First-principles data

Zn2SSe (Cm) / LDA (remark: doubtful: it includes the strain energy of another functional's geometry) / E_f -0.75 eV/atom
orthorhombic In₂Ga₂SeTe₃ (Fmm2) / PBEsol / E_f -0.31 eV/atom